Computed values

DFT-HSE06 run on B1 magnesia, Cr_Mg, charge +1, spin 3/2, about Oh symmetry, nucleus: Cr with 6 O at 2.02 Å, part of the defect and with the most spin (remark: transition-metal guests' couplings missed their lab check; the orbital term is left out, and may be large) finished: ⁵³Cr isotropic hyperfine parameter a = 29.9 MHz, anisotropic hyperfine constant b of ⁵³Cr (A∥ = a + 2b) = 0.00 MHz
PBEsol on HSE06 geometries run on baddeleyite (zirconium dioxide), Cr_Zr, charge -2, spin 2, about C1 symmetry, nucleus: Cr with 4 O at 1.98 to 2.12 Å, part of the defect and with the most spin (remark: transition-metal guests' couplings missed their lab check; the orbital term is left out, and may be large) finished: ⁵³Cr isotropic hyperfine parameter a = 9.77 MHz, anisotropic hyperfine constant b of ⁵³Cr (A∥ = a + 2b) = -4.68 MHz